Calculated properties

Formula & Space group & Case & Functional & Volume [Å³ per atom] \\
\hline
Zn$_3$Cu & Pmmm & - & r2SCAN+SOC & 13.2 \\
Na$_2$CuBi & Cmcm & - & SevenNet-0 (machine-learned potential) & 26.0 \\
CaCu$_4$In & F$\bar{4}$3m & +0.75% uniaxial strain along [001] & HSE03 & 16.2 \\
ZnHg3S3Te & Pmn21 & - & Stillinger-Weber (force field) & 25.7 \\
FeHCl$_6$ & C2/m & at 2 GPa & rVV10 & 19.2 \\
MgZnSeS & P1 & -2.4% biaxial strain in the (001) plane & DFT-r2SCAN & 21.6 \\
Li$_2$CdGeSe$_2$S$_2$ & P1 & - & MACE-MPA-0 (machine-learned potential) & 24.0 \\
SrGe$_3$Si & I4mm & - & LAK & 22.3 \\